* Zr5CN4(100) slab (C2/m), 4.7 Å thin film: DFT (PBEsol) surface energy γ 2.98 J/m²
* rock-salt CaSe(001) slab, 17.9 Å thin film: RPBE (remark: doubtful: it includes the strain energy of another functional's geometry) surface energy γ 0.32 J/m²
* CoPd2Ni (Pmm2), (110) surface, 8.5 Å film: RPBE (remark: doubtful: it includes the strain energy of another functional's geometry) surface energy γ 1.20 J/m²
* Ba2LaNbO6 (C2/m), (010) surface, 6.1 Å film: DFT (PBE) (remark: doubtful: it includes the strain energy of another functional's geometry) surface energy γ 0.91 J/m²
* L11 NiCu (R-3m), (10-10) surface, 3.6 Å film: DFT (PBEsol) surface energy γ 2.33 J/m²
* GeSnO4(001) slab (P2_1/c), 10.3 Å thin film: SevenNet-l3i5+D3(BJ) (machine-learned potential) surface energy γ 1.54 J/m²
* MnNiTe2(10-10) slab (P-3m1), 10.4 Å thin film: MS2 (remark: doubtful: it includes the strain energy of another functional's geometry) surface energy γ 0.45 J/m²
* Cu2ClBr (Pmc21), (010) surface, 13.2 Å film: DFT (PBEsol) surface energy γ -0.09 J/m²
* GaAlAsSb(11-20) slab (P3m1), 6.3 Å thin film: PET-OMAD-S (machine-learned potential) surface energy γ 0.57 J/m²
* PtNiSi (I-4m2), (100) surface, 9.7 Å film: PW91 (remark: doubtful: it includes the strain energy of another functional's geometry) surface energy γ 1.38 J/m²
* zinc-blende GaP (F-43m), (110) surface, 13.5 Å film: PET-OMAD-S (machine-learned potential) surface energy γ 0.88 J/m² [experiment: surface energy 1.9 J/m² (zinc-blende, (110) face)]
* LiTaO3(010) slab (Cmcm), 7.5 Å thin film: PW91 (remark: doubtful: it includes the strain energy of another functional's geometry) surface energy γ 3.03 J/m²
* Mo2GeSi3(010) slab (Amm2), 4.6 Å thin film: DFT (PBEsol) surface energy γ 2.22 J/m²
* cooperite (PtS), (101) surface, 12.1 Å thin film: WC (remark: doubtful: it includes the strain energy of another functional's geometry) surface energy γ 0.90 J/m²
* GaAl5(100) slab (C2/m), 6.0 Å thin film: DFT (PBE) (remark: doubtful: it includes the strain energy of another functional's geometry) surface energy γ 0.99 J/m²
* CdZnSe2(11-20) slab (P3m1), 8.4 Å thin film: DFT (PBEsol) (remark: doubtful: it includes the strain energy of another functional's geometry) surface energy γ 0.29 J/m²